DFT results

Task: estimate the DFT-r2SCAN result for Na₁₀CaSi₁₂ (space group I-43m, #217).
Answer: calculated electronic band gap 1.2 eV

Q: What does DFT-HSE06 give for Ba₄SrRu₃O₁₂ (space group P6₃mc, #186)?
A: The calculated electronic band gap is 1.7 eV.

Task: estimate the DFT-r2SCAN result for NiRhZnGa (space group F-43m, #216).
Answer: calculated electronic band gap 0.0 eV

Task: estimate the DFT-HSE06 result for CaInVCl₆ (space group P312, #149).
Answer: calculated electronic band gap 1.8 eV

Task: estimate the DFT-HSE06 result for K₂Tb₂ZrSe₆ (space group C2/m, #12) (remark: 4f levels left out).
Answer: calculated electronic band gap 2.1 eV

Q: What does r2SCAN+U+rVV10 give for SrMn₃Br₈ (space group R-3m, #166)?
A: The calculated electronic band gap is 3.8 eV.

Task: estimate the DFT-HSE06 result for hafnium zirconate (HfZrO₄) (space group I4₁md, #109).
Answer: calculated electronic band gap 5.9 eV

Task: estimate the DFT-HSE06 result for LaGd₃S₆ (space group P2₁/m, #11).
Answer: calculated electronic band gap 1.9 eV

Task: estimate the DFT-HSE06 result for Cu₂MgSnTe₄ (space group Pmn2₁, #31).
Answer: calculated electronic band gap 1.0 eV

Q: What does DFT-r2SCAN give for Tl₂Pb₂IrO₆ (space group P-1, #2)?
A: The calculated electronic band gap is 0.0 eV.

Task: estimate the DFT-HSE06 result for C6H8Cl2CuN2 (space group C2/m).
Answer: calculated electronic band gap 3.3 eV

Task: estimate the DFT-HSE06 result for silver(I) hexafluorophosphate (AgPF₆) (space group R-3m, #166).
Answer: calculated electronic band gap 5.8 eV

Q: What does DFT-HSE06 give for melilite-type Ca₂CoSi₂O₇?
A: The calculated electronic band gap is 4.5 eV.

Task: estimate the DFT-r2SCAN result for SrAuSn₃ (space group Cmmm, #65).
Answer: calculated electronic band gap 0.0 eV

Q: What does r2SCAN+U+rVV10 give for RbWBr6 (space group C2/c)?
A: The calculated electronic band gap is 0.9 eV.

Task: estimate the DFT-r2SCAN result for CrRh₃Ir₁₂ (space group P4/mmm, #123).
Answer: calculated electronic band gap 0.0 eV